Computed values

When C₂H₆N₂O₂ (P2₁/c, no. 14) is calculated with r2SCAN+rVV10 shifted to the HSE06 gap, the refractive index at 589 nm (along b) is 1.48, the refractive index at 589 nm (at 19° from a) is 1.64 and the refractive index at 589 nm (at 17° from c) is 1.68. We ran r2SCAN shifted to the HSE06 gap on NaVTeO₆ (P3̄1c, no. 163) and found that its refractive index at 589 nm (across c) is 2.32 and its refractive index at 589 nm (along c) is 2.06. We ran r2SCAN shifted to the HSE06 gap on chalcopyrite magnesium silicon arsenide (I4̄2d, no. 122) and found that its refractive index at 589 nm (across c) is 3.28 and its refractive index at 589 nm (along c) is 3.36. We ran r2SCAN shifted to the HSE06 gap on Cu₂MgSiSe₃S (Cm, no. 8) and found that its refractive index at 589 nm (at 10° from a) is 2.68, its refractive index at 589 nm (along b) is 2.73 and its refractive index at 589 nm (nearly perpendicular to the ab plane) is 2.81.